DFT results

[ωB97X-D3(BJ)] transition state of the gas-phase abstraction Ir(EtCp)(chd) + OH → Ir(cyclo[C(CH2CH2)CHCHCHCH])(chd) + H2O, doublet path; chd: 1,3-cyclohexadiene: imaginary-mode wavenumber (magnitude) = 1011 cm^-1, Hirshfeld charge of the first reactant fragment = 0.14 e, fragment spin population of reactant 1 = 0.39
[ωB97X-D3(BJ)] SiH(CH3)3 + HCOOH → Si(CH3)3(OCHO) + H2 protolysis transition state in the gas phase, singlet reaction channel: imaginary-mode wavenumber (magnitude) = 768 cm^-1, Si–H distance for the extra bond between the two reactants = 2.20 Å, MBO(Si–H) for the additional bond between reactants 1 and 2 = 0.15, Hirshfeld charge of the first reactant fragment = 0.08 e
[ωB97X-D3(BJ)] the transition state of the gas-phase reaction HN(CH3)2 + cyclo[OSiH2OSiH2OSiH2] → CH3N(CH3)SiH2OSiH2OSiH2OH, singlet path; second reactant: a molecular model of a siloxane ring of three Si; surface modeled: silica: imaginary-mode wavenumber (magnitude) = 193 cm^-1, Hirshfeld charge of the first reactant fragment = 0.36 e
[ωB97X-D3(BJ)] the transition state of the gas-phase oxygen transfer Ru(tmm)(CO)2 + N2O → RuO(tmm)(CO)2 + N2, triplet path; tmm: trimethylenemethane: imaginary-mode wavenumber (magnitude) = 198 cm^-1, Ru–N distance for the extra bond between the two reactants = 2.34 Å, MBO(Ru–N) for the additional bond between reactants 1 and 2 = 0.18, Hirshfeld charge of the first reactant fragment = 0.34 e, fragment spin population of reactant 1 = 0.72
[ωB97X-D3(BJ)] transition state of the gas-phase oxygen transfer Ir(acac)(CO)2 + N2O → IrO(acac)(CO)2 + N2, singlet path, step 2 of 2; acac: acetylacetonate: imaginary-mode wavenumber (magnitude) = 739 cm^-1, Ir–N distance for the extra bond between the two reactants = 3.70 Å, MBO(Ir–N) for the additional bond between reactants 1 and 2 = 0.13, Hirshfeld charge of the first reactant fragment = 0.23 e
[ωB97X-D3(BJ)] the transition state of the gas-phase ligand exchange MoCp(CO)2(NO) + AlCl3 → MoCl(CO)2(NO) + AlCpCl2, singlet path, step 1 of 2: imaginary-mode wavenumber (magnitude) = 91 cm^-1, Hirshfeld charge of the first reactant fragment = 0.29 e
[ωB97X-D3(BJ)] gas-phase [SiCl3(CH2CH2CH3)···Si(OCH3)(OSiH3)3]‡ transition state en route to Si(OSiH3)3(OSiCl2(CH2CH2CH3)) + CH3Cl, singlet path; second reactant: a molecular model of a methoxy group; surface modeled: silica: imaginary-mode wavenumber (magnitude) = 545 cm^-1, Hirshfeld charge of the first reactant fragment = -0.17 e
[ωB97X-D3(BJ)] the transition state of the gas-phase ligand exchange MoO2(acac)2 + AlH3 → MoH(O)2(acac) + AlH2(acac), singlet path; acac: acetylacetonate: imaginary-mode wavenumber (magnitude) = 222 cm^-1, Mo–Al distance for the extra bond between the two reactants = 2.82 Å, MBO(Mo–Al) for the additional bond between reactants 1 and 2 = 0.24, O–Al distance for the extra bond between the two reactants = 1.76 Å, MBO(O–Al) for the additional bond between reactants 1 and 2 = 0.89, Hirshfeld charge of the first reactant fragment = 0.02 e
[ωB97X-D3(BJ)] the transition state of the gas-phase reaction MoCl5 + Si(NH2)(OSiH3)3 → Mo(NH2)Cl4 + SiCl(OSiH3)3, doublet path; second reactant: a molecular model of an amino group on oxide; surface modeled: silicon oxynitride: imaginary-mode wavenumber (magnitude) = 248 cm^-1, Hirshfeld charge of the first reactant fragment = 0.04 e, fragment spin population of reactant 1 = 1.01
[ωB97X-D3(BJ)] the transition state of the gas-phase oxidative addition MoCp2 + SiH4 → MoH(SiH3)Cp2, triplet path: imaginary-mode wavenumber (magnitude) = 194 cm^-1, Hirshfeld charge of the first reactant fragment = 0.22 e, fragment spin population of reactant 1 = 1.84
[ωB97X-D3(BJ)] transition state of the gas-phase ligand exchange TiCpCl3 + AlH3 → TiHCpCl2 + AlH2Cl, singlet channel, step 2 out of 2: imaginary-mode wavenumber (magnitude) = 53 cm^-1, Ti–Al distance for the extra bond between the two reactants = 3.26 Å, MBO(Ti–Al) for the additional bond between reactants 1 and 2 = 0.22, Hirshfeld charge of the first reactant fragment = 0.10 e
[ωB97X-D3(BJ)] transition state of the gas-phase silylation SiH(N(CH3)2)3 + SiH4 → CH3N(CH3)SiH(SiH3)N(CH3)CH3 + HN(CH3)2, singlet reaction channel: imaginary-mode wavenumber (magnitude) = 145 cm^-1, Hirshfeld charge of the first reactant fragment = 0.38 e
[ωB97X-D3(BJ)] gas-phase transition state leading from C6H5NH2 + SiH(NH2)3 to H2 + Si(NH2)3(NHC6H5), singlet path; second reactant: a molecular model of a hydride on nitride; surface modeled: silicon nitride: imaginary-mode wavenumber (magnitude) = 1339 cm^-1, H–Si distance for the extra bond between the two reactants = 1.95 Å, MBO(H–Si) for the additional bond between reactants 1 and 2 = 0.20, Hirshfeld charge of the first reactant fragment = 0.11 e
[ωB97X-D3(BJ)] gas-phase transition state leading from HfCl4 + SiH(OSiH3)3 to HfHCl3 + SiCl(OSiH3)3, singlet path; second reactant: a molecular model of a hydride; surface modeled: silica (remark: another of the model's groups binds in the highest saddle, which may lie too low): imaginary-mode wavenumber (magnitude) = 74 cm^-1, Hf–Si distance for the extra bond between the two reactants = 2.83 Å, MBO(Hf–Si) for the additional bond between reactants 1 and 2 = 0.19, Hf–O distance for the extra bond between the two reactants = 2.26 Å, MBO(Hf–O) for the additional bond between reactants 1 and 2 = 0.36, Hirshfeld charge of the first reactant fragment = -0.04 e
[ωB97X-D3(BJ)] transition state of the gas-phase reaction Si(CH3)3(NHSi(CH3)3) + Si(OH)(OSiH3)3 → Si(CH3)3(OSi(OSiH3)3) + Si(CH3)3(NH2), singlet path; second reactant: a molecular model of a lone silanol; surface modeled: silica: imaginary-mode wavenumber (magnitude) = 152 cm^-1, Hirshfeld charge of the first reactant fragment = 0.38 e
[ωB97X-D3(BJ)] transition state of the gas-phase reaction Hf(CH3)2Cp2 + HOSiH2OSiH2OH → Hf(OSiH2OSiH2OH)(CH3)Cp2 + CH4, singlet path; second reactant: a molecular model of a pair of neighbouring silanols; surface modeled: silica: imaginary-mode wavenumber (magnitude) = 476 cm^-1, Hf–H distance for the extra bond between the two reactants = 2.22 Å, MBO(Hf–H) for the additional bond between reactants 1 and 2 = 0.15, Hirshfeld charge of the first reactant fragment = 0.07 e
[ωB97X-D3(BJ)] transition state of the gas-phase abstraction Ni(tmeda)Cl2 + H → Ni(tmeda)Cl + HCl, doublet path; tmeda: tetramethylethylenediamine: imaginary-mode wavenumber (magnitude) = 132 cm^-1, Ni–H distance for the extra bond between the two reactants = 1.62 Å, MBO(Ni–H) for the additional bond between reactants 1 and 2 = 0.32, Hirshfeld charge of the first reactant fragment = -0.08 e, fragment spin population of reactant 1 = 1.02
[ωB97X-D3(BJ)] saddle point for the gas-phase TaI5 + SiH2Cl2 → TaClI4 + SiH2ClI ligand-exchange reaction, singlet reaction channel: imaginary-mode wavenumber (magnitude) = 130 cm^-1, Hirshfeld charge of the first reactant fragment = 0.06 e
[ωB97X-D3(BJ)] the transition state of the gas-phase ligand exchange Si(CH3)3(N(CH3)2) + AlH3 → SiH(CH3)3 + AlH2(N(CH3)2), singlet path: imaginary-mode wavenumber (magnitude) = 127 cm^-1, Si–Al distance for the extra bond between the two reactants = 2.76 Å, MBO(Si–Al) for the additional bond between reactants 1 and 2 = 0.21, Hirshfeld charge of the first reactant fragment = 0.04 e
[ωB97X-D3(BJ)] MoO2Cl2 + HCOOH → MoO2(HCOO)Cl + HCl protolysis transition state in the gas phase, singlet reaction channel: imaginary-mode wavenumber (magnitude) = 85 cm^-1, Hirshfeld charge of the first reactant fragment = 0.04 e
[ωB97X-D3(BJ)] transition state of the gas-phase ligand exchange Cu(Me-amd) + SiH3N(CH3)2 → Cu(N(CH3)2) + SiH3N(C(CH3)(NCH3))(CH3), singlet path, step 1 of 2; Me-amd: N,N'-dimethylacetamidinate: imaginary-mode wavenumber (magnitude) = 233 cm^-1, Cu–Si distance for the extra bond between the two reactants = 2.59 Å, MBO(Cu–Si) for the additional bond between reactants 1 and 2 = 0.12, Hirshfeld charge of the first reactant fragment = 0.27 e
[ωB97X-D3(BJ)] saddle point for the gas-phase ZnCl2 + Si2H6 → ZnHCl + SiH3SiH2Cl ligand-exchange reaction, singlet reaction channel: imaginary-mode wavenumber (magnitude) = 300 cm^-1, Zn–Si distance for the extra bond between the two reactants = 2.78 Å, MBO(Zn–Si) for the additional bond between reactants 1 and 2 = 0.22, Hirshfeld charge of the first reactant fragment = 0.00 e
[ωB97X-D3(BJ)] the transition state of the gas-phase oxidative addition Rh(acac) + CH3OH → RhH(CH3O)(acac), singlet path; acac: acetylacetonate: imaginary-mode wavenumber (magnitude) = 1250 cm^-1, Rh–C distance for the extra bond between the two reactants = 2.32 Å, MBO(Rh–C) for the additional bond between reactants 1 and 2 = 0.23, Rh–H distance for the extra bond between the two reactants = 1.86 Å, MBO(Rh–H) for the additional bond between reactants 1 and 2 = 0.22, Hirshfeld charge of the first reactant fragment = 0.04 e
[ωB97X-D3(BJ)] the transition state of the gas-phase ligand exchange IrF6 + Al(C2H5)3 → Ir(C2H5)F5 + Al(C2H5)2F, quartet path, step 2 of 2: imaginary-mode wavenumber (magnitude) = 201 cm^-1, F–Al distance for the extra bond between the two reactants = 1.87 Å, MBO(F–Al) for the additional bond between reactants 1 and 2 = 0.50, Hirshfeld charge of the first reactant fragment = -0.24 e, fragment spin population of reactant 1 = 2.27
[ωB97X-D3(BJ)] the transition state of the gas-phase oxidative addition CuCl + SiH2Cl2 → Cu(SiH2Cl)Cl2, triplet path: imaginary-mode wavenumber (magnitude) = 97 cm^-1, Hirshfeld charge of the first reactant fragment = 0.10 e, fragment spin population of reactant 1 = 1.46
[ωB97X-D3(BJ)] transition state of the gas-phase abstraction Ru(Me-amd)2(CO)2 + H → Ru(CH3NC(CH2)NCH3)(Me-amd)(CO)2 + H2, doublet path; Me-amd: N,N'-dimethylacetamidinate: imaginary-mode wavenumber (magnitude) = 1473 cm^-1, Hirshfeld charge of the first reactant fragment = 0.01 e, fragment spin population of reactant 1 = 0.57
[ωB97X-D3(BJ)] TS(RuCl2(CO)2 + HCl → RuHCl3(CO)2, gas-phase oxidative addition), singlet reaction channel: imaginary-mode wavenumber (magnitude) = 393 cm^-1, Hirshfeld charge of the first reactant fragment = 0.13 e
[ωB97X-D3(BJ)] gas-phase transition state leading from CH3CH2OH + SiCl(OSiH3)3 to HCl + Si(OSiH3)3(OCH2CH3), singlet path; second reactant: a molecular model of a chloride; surface modeled: silica: imaginary-mode wavenumber (magnitude) = 52 cm^-1, Hirshfeld charge of the first reactant fragment = 0.32 e
[ωB97X-D3(BJ)] saddle point for the gas-phase GeH4 + AlCl3 → GeH3Cl + AlHCl2 ligand-exchange reaction, singlet reaction channel: imaginary-mode wavenumber (magnitude) = 253 cm^-1, Ge–Al distance for the extra bond between the two reactants = 3.00 Å, MBO(Ge–Al) for the additional bond between reactants 1 and 2 = 0.18, Hirshfeld charge of the first reactant fragment = 0.15 e
[ωB97X-D3(BJ)] abstraction TS for MoOCl4(g) + CH3(g) → MoOCl3(g) + CH3Cl(g), reaction path with spin multiplicity 2: imaginary-mode wavenumber (magnitude) = 80 cm^-1, Hirshfeld charge of the first reactant fragment = -0.04 e, fragment spin population of reactant 1 = 0.12
[ωB97X-D3(BJ)] transition state of the gas-phase reaction HfCpCl3 + Si(NH2)(OSiH3)3 → Hf(NHSi(OSiH3)3)Cl3 + CpH, singlet path; second reactant: a molecular model of an amino group on oxide; surface modeled: silicon oxynitride (remark: another of the model's groups binds in the highest saddle, which may lie too low): imaginary-mode wavenumber (magnitude) = 1250 cm^-1, Hf–O distance for the extra bond between the two reactants = 2.34 Å, MBO(Hf–O) for the additional bond between reactants 1 and 2 = 0.29, Hirshfeld charge of the first reactant fragment = -0.05 e
[ωB97X-D3(BJ)] transition state of the gas-phase silylation Pt(MeCp)(CH3)3 + SiH4 → Pt(SiH3)(CH3)3 + MeCpH, singlet path; MeCpH: 1-methylcyclopentadiene: imaginary-mode wavenumber (magnitude) = 1091 cm^-1, Pt–H distance for the extra bond between the two reactants = 1.75 Å, MBO(Pt–H) for the additional bond between reactants 1 and 2 = 0.31, C–Si distance for the extra bond between the two reactants = 4.52 Å, MBO(C–Si) for the additional bond between reactants 1 and 2 = 0.13, Hirshfeld charge of the first reactant fragment = 0.10 e